Computed values

Ta2IrNi8 (space group C2/m), +0.75% biaxial strain in the (001) plane by PET-OMat-S (machine-learned potential) => cell volume per atom 12 Å³ per atom
YCoMn (space group Pmma) by r2SCAN (remark: doubtful: a missing or small moment may come from starting with too little spin, or none) => ΔE_f 0.2 eV per atom
SnPb2Si13 (space group P-42m), +1.2% (001) biaxial strain by r2SCAN => E_strain 2.875 meV atom⁻¹, average in-plane normal stress (+ tensile, − compressive) 1.647 GPa
ZrNb2MoGe4 (space group R-3m) by WC => electronic density of states near the Fermi level (within about 0.2 eV) 0.913 states/eV per atom